Simulation summary

* O vacancy near the interface of monoclinic ZrO$_{2}$ with its (001) face on amorphous SiO$_{2}$, 2.6 Å from interface 2 on the m-ZrO$_{2}$ side, 4-fold Zr-coordinated site: HSE06 (remark: one site in one model; shallow levels aren't counted) stable charge q for E$_{F}$ at the VBM of monoclinic ZrO$_{2}$ 2 e, charge state of lowest formation energy, Fermi level at the CBM of monoclinic ZrO$_{2}$ 0.00 e